Calculated properties

r²SCAN shifted to the HSE06 gap gives In7RhGeO8 (F-43m, cubic) a zero-frequency electronic refractive index of 2.51, an ε∞ of 6.29, a refractive index at 589 nm of 2.81, a direct absorption onset at α = 1 μm⁻¹ of 1.76 eV, a calculated E_onset − Eg of 0.08 eV and a direct absorption onset at α = 10 μm⁻¹ of 2.83 eV. r²SCAN+rVV10 gives CsPuSnCl6 (C2, monoclinic) an E above hull of 72 meV atom⁻¹, a cohesion energy of 3.76 eV atom⁻¹, a volumetric mass density of 3.58 g/cm3 and a SOC-corrected formation energy of -1.984 eV atom⁻¹. DFT-r2SCAN predicts that LaCuSnS3 (Pnma, orthorhombic) has an electron effective mass for density of states calculations of 1.2 m_0, a 300 K effective density of conduction-band states NC of 3.3e+19 per cm³, an E_CB2 − E_CB1 of 0.00 eV, an effective mass of a hole (m*h) of 1.3 m_0, a hole density-of-states effective mass of 2.1 m_0 and an effective density of states for holes at T = 300 K of 7.8e+19 per cm³. r²SCAN+rVV10 predicts that RbNaInI6 (P1, triclinic) has a Fermi-level density of states of 0.056 per eV per atom. r²SCAN+rVV10 predicts that C3H8ClNO4 (P21/c, monoclinic) has an E above hull of 662 meV atom⁻¹, a cohesion energy of 3.70 eV atom⁻¹ and a volumetric mass density of 1.75 g/cm3. DFT-r2SCAN predicts that K3NdV2O8 (P21/m, monoclinic) has a 3p-projected electron count per K site in the occupied bands of 6.0, an occupied K 3p band center relative to the valence band maximum of -11.40 eV, a 5d-projected electron count per Nd site in the occupied bands of 1.2, an occupied Nd 5d band center relative to the valence band maximum of -2.47 eV, a 3d-projected electron count per V site in the occupied bands of 3.0 and an occupied V 3d band center relative to the valence band maximum of -2.80 eV. r²SCAN+rVV10 predicts that Cs2AuPS4 (Pbcm, orthorhombic) has a ratio of bulk to shear moduli (K/G) of 2.72, a vl of 2.52 km s⁻¹, a transverse acoustic velocity of 1.25 km s⁻¹, a Debye velocity of 1.40 km s⁻¹, a Debye temperature of 134 K and a κ_min of 0.29 W/mK. r²SCAN+rVV10 predicts that Ag2CuTeSe4 (I-4, tetragonal) has a Fermi-level DOS including spin-orbit effects of 0.54 per eV per atom.